Computed values

r2SCAN+SOC run on orthorhombic ruthenium diboride (Pmmn), substitutional Ga impurity at the Ru site (Ga_Ru), 1-in-8 replacement finished: DOS near EF (about ±0.4 eV) = 0.257 states/eV per atom